First-principles data

DFT-LDA predicts that La4Os [I41/amd] has a bulk modulus K of 37 GPa. r2SCAN meta-GGA predicts that rhombohedral Ru4HgAg3O12 [R3m] has a bulk modulus K of 145 GPa. r2SCAN meta-GGA gives KBaFe3Co3 [Amm2] a bulk modulus K of 28 GPa. r2SCAN meta-GGA gives tetragonal GaSi2C4P [I-42m] a bulk modulus K of 222 GPa. r²SCAN+U gives orthorhombic Mn2CaO4 [Fdd2] a bulk modulus K of 104 GPa. r2SCAN meta-GGA predicts that tetragonal Ag4Ti5 [I4/mmm] has a bulk modulus K of 113 GPa. r2SCAN meta-GGA gives orthorhombic Ga3Ni13Ho6 [Cmcm] a bulk modulus K of 117 GPa. r2SCAN meta-GGA predicts that WReO6 [Fm-3m] has a bulk modulus K of 261 GPa. r²SCAN+rVV10 predicts that monoclinic InZnSb2Se4S2 [P21/m] has a bulk modulus K of 38 GPa. r²SCAN+U+rVV10 predicts that VF4 [P21/c] has a bulk modulus K of 29 GPa. r2SCAN meta-GGA gives Nb4GaC3 [P63/mmc] a bulk modulus K of 231 GPa. r²SCAN+rVV10 gives tetragonal Hg4Cs [I4/mmm] a bulk modulus K of 24 GPa. r²SCAN+rVV10 predicts that triclinic V5CuBiAg5Cs12Te24 [P1] has a bulk modulus K of 14 GPa. r²SCAN+rVV10 predicts that tetragonal Ga5Zn3Ba2 [P-4m2] has a bulk modulus K of 55 GPa. r2SCAN meta-GGA predicts that MgHf3C2 [P63/mmc] has a bulk modulus K of 127 GPa. r2SCAN meta-GGA gives YCuOBr2 [P4/nmm] a bulk modulus K of 23 GPa. r²SCAN+rVV10 gives cubic TiPdBa2O6 [Fm-3m] a bulk modulus K of 176 GPa. r2SCAN meta-GGA predicts that hexagonal Ni13La3B2 [P6/mmm] has a bulk modulus K of 151 GPa. r²SCAN+rVV10 gives hexagonal Y3LaSe4 [P63/mmc] a bulk modulus K of 82 GPa. r2SCAN meta-GGA gives tetragonal Pt2Fe [I4/mmm] a bulk modulus K of 234 GPa. r2SCAN meta-GGA gives orthorhombic Ti4CaSiN3 [Cmcm] a bulk modulus K of 124 GPa. r2SCAN meta-GGA gives tetragonal InLiO2 [I41/amd] a bulk modulus K of 108 GPa. r²SCAN+rVV10 predicts that monoclinic InCuSe2 [C2/m] has a bulk modulus K of 59 GPa. When InCuSe2 (chalcopyrite, I-42d) is measured, the bulk modulus is 53.6 GPa. r2SCAN meta-GGA gives triclinic Pt5AgF28 [P-1] a bulk modulus K of 10 GPa. r2SCAN meta-GGA predicts that orthorhombic YSmGe2 [Cmcm] has a bulk modulus K of 80 GPa. DFT (PBEsol) gives orthorhombic Sc3As2Se [Immm] a bulk modulus K of 92 GPa. r2SCAN meta-GGA gives orthorhombic Bi2LaKO5 [Pnma] a bulk modulus K of 51 GPa. r²SCAN+U gives orthorhombic Mo2O3 [Pbcn] a bulk modulus K of 210 GPa. r²SCAN+rVV10 gives tetragonal NiHf2Sb2 [I-42d] a bulk modulus K of 126 GPa. r2SCAN meta-GGA gives tetragonal PdRe4Ta2Ti3 [P4/mmm] a bulk modulus K of 241 GPa. r2SCAN meta-GGA predicts that CsTa2S4 [Pmmn] has a bulk modulus K of 54 GPa. r2SCAN meta-GGA predicts that trigonal GaNb3Si5 [P3121] has a bulk modulus K of 177 GPa.